We ran r²SCAN+rVV10 on the reaction Nb-O + CH3OH → Nb-OCH3 + H-O of one molecule with one Nb-O bond in Nb2O5 (amorphous) (at one 2.05 Å bond picked as typical, with the attacked Nb bonded to 7 O, and the leaving O to 2 Nb at an angle of 110° to the bond, in the product) (remark: a learned potential made the glass; other bonds change too; the attacked bond doesn't fully break) and found that its QTAIM charge of the attacked Nb center is 2.86 e, its QTAIM charge of the leaving O atom is -1.25 e, its QTAIM charge of the molecule's O atom is -1.14 e and its Bader charge of the transferred hydrogen is 0.68 e.